DFT results

When the band of the Ru-C stretch of CH bonded to two C and Ru (mixed with the skeletal bend at C bonded to three C and Ru; skeletal bend at Ru bonded to five C and two O; one mode per cell) at the reacting site after the step O-H* + Ru(EtCp)(dmpd) → O-Ru(dmpd)* + EtCpH (dmpd = 2,4-dimethylpentadienyl) on α-cristobalite SiO2(101) slab bearing 4.9 single silanols (≡Si-OH) per square nanometer of surface (cell area 1.6 nm²) is calculated with DFT (PBEsol) (remark: not checked against measurements; the product may have lower forms), the infrared intensity (per cell, field normal to the surface) is 0.0 km/mol. We ran r2SCAN+rVV10 on the band of the Ga-N stretch of NH bonded to Ga and Si (mixed with the Si-N stretch of NH bonded to Ga and Si; one mode per cell) at the reacting site after the step N-H* + SiMe3(NMe2) → N-SiMe3* + HNMe2 on GaN(10-10) slab with a single H adsorbed on every top-layer N and a single NH2 on every top-layer Ga (cell area 1.0 nm²) (remark: not checked against measurements; the product may have lower forms) and found that its infrared intensity (per cell, field normal to the surface) is 1.6 km/mol. We ran r2SCAN+rVV10 on the band of the C-H stretch of CH bonded to two C and Ru (5 modes per cell) at the reacting site after the step RuCp2 → Ru(C5H5)* + C5H5* on Ir(111), with a quarter layer of O in fcc hollows (2×2) (1.0 nm² cell) (remark: not checked against measurements; the product may have lower forms) and found that its infrared intensity (per cell, field normal to the surface) is 1.8 km/mol. We ran r2SCAN+rVV10 on the band of the Hf-F stretch of F bonded to Hf and Mo (mixed with the skeletal bend at Mo bonded to five F and two O; Hf-O stretch of OH bonded to two Hf; the lower in wavenumber of 2 such; one mode per cell) at the reacting site before the step O-MoF5* + H2O → O-MoF4(OH)* + HF (earlier: MoF6 binds at O-H and loses F as HF) on hydroxylated monoclinic HfO2(-111), with 2.3 terminal OH and 2.3 bridging OH per nm² (1.3 nm² cell) (remark: not checked against measurements; other bonds also changed, which the equation doesn't show; less sure, as it couples to atoms that were held) and found that its infrared intensity (per cell, field normal to the surface) is 3.4 km/mol. When the band of the antisymmetric Si-N stretch of NH bonded to two Si (mixed with the bend of CH bonded to two C and Ru; one mode per cell) at the reacting site after the step Ru(chd)(CO)3 → Ru(chd)(CO)2* + CO (chd = 1,3-cyclohexadiene) on (0001) surface of β-Si3N4 bearing 6.0 NH2 and 6.0 NH per square nanometer (cell area 1.5 nm²) is calculated with r2SCAN+rVV10 (remark: not checked against measurements; the product may have lower forms), the infrared intensity (per cell, field normal to the surface) is 0.4 km/mol. We ran DFT (PBEsol) on the band of the symmetric C-H stretch of CH2 bonded to C and Si (one mode per cell) at the reacting site after the step O-H* + Si(nPr)Cl3 → O-Si(nPr)Cl2* + HCl on hydroxylated α-Al2O3(0001) with a bridging OH density of 15.3 nm⁻² (cell area 1.4 nm²) (remark: not checked against measurements; the product may have lower forms) and found that its infrared intensity (per cell, field normal to the surface) is 3.8 km/mol. We ran DFT (PBEsol) on the band of the bend of SiH bonded to three Si (4 modes per cell) beside the reacting site before the step B2H6(g) → BH3* + BH3(g) (at two neighbouring top atoms (bare Si and bare Si)) on otherwise H-terminated Si(111) (cell area 1.2 nm²) (remark: not checked against measurements) and found that its infrared intensity (per cell, field normal to the surface) is 0.0 km/mol. When the band of the W-O stretch of O bonded to C and W (mixed with the symmetric W-C stretch of C bonded to O, Ru and two W; one mode per cell) at the reacting site after the step Ru(dmbd)(CO)3 → Ru(dmbd)(CO)2* + CO* (dmbd = 2,3-dimethylbutadiene) on bare W(110) (1.1 nm² cell) is calculated with r2SCAN+rVV10 (remark: not checked against measurements; the product may have lower forms), the infrared intensity (per cell, field normal to the surface) is 0.2 km/mol.